SnInRh₃S₂ in R3̄m by r2SCAN => bandgap pressure coefficient αP -5.7 meV/GPa, theoretical volume deformation potential of the band gap aV 0.66 eV, theoretical hydrostatic deformation potential of the lowest direct gap (dE/d ln V) -0.90 eV, bulk modulus (K) 117 GPa